DFT results

amorphous In-Ga-Zn oxide (In:Ga:Zn = 1:1:2), O atom (neighbours Ga at 1.81 Å (which has 4 O), Zn at 2.04 Å (4 O), Zn at 2.14 Å (4 O), In at 2.15 Å (6 O); 2.49 Å from the defect) at interstitial H (charge -1; as H on metal; nearest metals Zn at 1.7 Å, Zn at 1.7 Å, Ga at 2.5 Å, Zn at 3.0 Å and Ga at 3.2 Å) by HSE06 ΔSCF on r2SCAN geometries (remark: not checked against measurements; a learned potential made the glass; usually not the lowest form at this charge; without the cell's charged background, about 0.2 eV higher per unit of positive charge) -> oxygen 1s core-level binding energy minus its mean value in the film without defects -0.16 eV
amorphous Al2O3 on amorphous InGa3Zn2O8, O atom (bonded to 1 Al at 1.81 Å, 1 Ga at 1.89 Å and 1 Zn at 1.95 Å; 3.0 Å from the defect's centre; 0.2 Å into the amorphous InGa3Zn2O8 from the interface) at interstitial H (charge +1; 0.7 Å into the amorphous InGa3Zn2O8 from the interface) in a stack by PBEsol ΔSCF on HSE06 geometries (remark: atoms' shifts narrowly missed their lab check; one small model of the interface; includes a wider rearrangement of the stack) -> ΔE<sub>B</sub>(O 1s) referenced to the average line position inside the a-InGa<sub>3</sub>Zn<sub>2</sub>O<sub>8</sub> layer without the defect 0.91 eV, initial-state O 1s CLS vs. the mean line of the defect-free a-InGa<sub>3</sub>Zn<sub>2</sub>O<sub>8</sub> interior 0.48 eV, final-state relaxation component of the oxygen 1s photoemission shift from the average line inside the amorphous InGa<sub>3</sub>Zn<sub>2</sub>O<sub>8</sub> before the defect is introduced 0.43 eV
amorphous InGaZnO<sub>4</sub>, O atom (neighbours Ga at 1.91 Å (which has 4 O), In at 2.08 Å (5 O), Zn at 2.19 Å (4 O), In at 2.38 Å (3 O); 2.98 Å from the defect) at an O vacancy holding one H (charge -1; as H on metal; the missing O was bonded to 3 In and 1 Zn; nearest metals In at 2.1 Å, Zn at 2.3 Å, In at 2.5 Å, In at 2.8 Å and Ga at 3.0 Å) by LAK ΔSCF on r2SCAN geometries (remark: not checked against measurements; a learned potential made the glass; it may ionize in a larger cell; metals trap two of the electrons, and in HSE06 such forms are almost never as stable as charge +1; includes a lasting rearrangement of the glass; without the cell's charged background, about 0.2 eV higher per unit of positive charge) -> oxygen 1s core-level binding energy minus its mean value in the film without defects 0.58 eV
baddeleyite-type HfO<sub>2</sub>, complex of H at an interstitial site and a vacant O site (H<sub>i</sub>–Va<sub>O</sub>), charge -1, on the O site with 4 Hf at 2.14 to 2.25 Å, atom: O with 4 Hf at 2.09 to 2.28 Å, 2.2 Å from the defect by PBEsol ΔSCF on r2SCAN geometries (remark: such values missed their lab check) -> O 1s binding energy shift with respect to the corresponding site in the pristine bulk -0.48 eV, O 1s binding energy minus its site-averaged value in the defect-free lattice -0.25 eV
a-Al<sub>2</sub>O<sub>3</sub> on bixbyite-type In<sub>2</sub>O<sub>3</sub>(001), O atom (bonded to 3 Al at 1.78 to 2.06 Å; 2.2 Å from the defect's centre; 5.4 Å into the amorphous Al2O3 from the interface) at interstitial H (charge +1; 4.2 Å into the amorphous Al2O3 from the interface) in a stack by HSE06 ΔSCF (remark: atoms' shifts narrowly missed their lab check; one small model of the interface; includes a wider rearrangement of the stack; includes this model's interface dipole) -> core-level O 1s binding-energy shift (relative to the mean line inside the bixbyite In2O3 without the defect) 1.44 eV
clean (110) surface of NiAl, O atom (bonded to C and Al, and to Al of the surface) of intact adsorbed AlMe2(OiPr), coverage = 1.08/nm2 by RPBE ΔSCF on r2SCAN+rVV10 geometries (remark: not checked against measurements) -> core-level O 1s binding-energy shift (relative to O bonded to C and Al in gaseous AlMe2(OiPr), after adding the adsorbate-free surface's work function) -0.57 eV
amorphous In<sub>2</sub>O<sub>3</sub>, O atom (neighbours In at 2.07 Å (which has 5 O), In at 2.11 Å (5 O), In at 2.14 Å (6 O)), sample 3, generated by quenching, no defect introduced by r2SCAN ΔSCF (remark: not checked against measurements; a learned potential made the glass) -> oxygen 1s core-level binding energy minus its mean value in the film without defects -0.08 eV
hydroxylated α-Al2O3(0001), with 15.3 bridging OH per nm², O atom (in C2F3O2; bonded to C; accepting an H bond from O) of the adsorbed product of the step OH* + CF3COOH → O2CCF3* + H2O, coverage 0.73 per nm² by HSE06 ΔSCF on r2SCAN+rVV10 geometries (remark: not checked against measurements; the product may have lower forms; less sure, as electrons probably drifted into a level that the hole pulls down) -> O 1s CLS vs. C-bonded O in gas-phase CF<sub>3</sub>COOH -3.17 eV
tetragonal rutile SnO<sub>2</sub>, Pd atom occupying a Sn lattice site (Pd<sub>Sn</sub>), charge 0, atom: O with 1 Pd at 2.02 Å and 2 Sn at 2.07 Å, 2.0 Å from the defect by r2SCAN ΔSCF (remark: such values missed their lab check) -> change in oxygen 1s binding energy from its perfect-crystal value -0.13 eV, initial-state contribution to the O 1s core-level shift relative to the perfect crystal 0.30 eV, final-state contribution to the O 1s core-level shift relative to the perfect crystal -0.43 eV
amorphous SiO2 between Ru(0001) electrodes with 1.1 more O per nm², O atom (bonded to 2 Si at 1.60 to 1.62 Å with an angle of 157°; 3.8 Å into the amorphous SiO2 from the electrode's outer plane) in a stack by PBEsol ΔSCF on r2SCAN geometries (remark: atoms' shifts narrowly missed their lab check; one small model of the interface; the shift's zero is unsure by a few tenths of an eV) -> oxygen 1s binding energy minus its average over the amorphous SiO<sub>2</sub> region 3 to 5.5 Å away from the metal -0.09 eV, initial-state contribution to the O 1s core-level shift relative to the mean line in the amorphous SiO<sub>2</sub> at 3 to 5.5 Å from the metal -0.20 eV, final-state part of the O 1s CLS (vs. a-SiO<sub>2</sub> mean, 3–5.5 Å from the metal) 0.11 eV
a-In-Ga-O (cation ratio In:Ga = 1:2), random atom, defect-free by r2SCAN ΔSCF (remark: not checked against measurements; a learned potential made the glass) -> ΔE<sub>B</sub>(O 1s) averaged over the 5 sites with a first coordination shell of 2 In and 1 Ga, measured from the mean O value in the film without defects -0.16 eV, ΔE<sub>B</sub>(O 1s) averaged over the 4 sites with a first coordination shell of 2 In and 2 Ga, measured from the mean O value in the film without defects -0.12 eV, ΔE<sub>B</sub>(O 1s) averaged over the 3 sites with a first coordination shell of 1 In and 2 Ga, measured from the mean O value in the film without defects -0.08 eV
SiO2 on Si(110) (model 2), O atom (bonded to 3 Si at 1.77 to 1.91 Å; 1.8 Å from the defect's centre; 3.1 Å into the amorphous SiO2 from the interface) at a Si dangling bond (backed by three O) (charge +1; 3.2 Å into the amorphous SiO2 from the interface) in a stack by r2SCAN ΔSCF on HSE06 geometries (remark: atoms' shifts narrowly missed their lab check; one small model of the interface) -> ΔE<sub>B</sub>(O 1s) relative to the same atom in the defect-free system 2.30 eV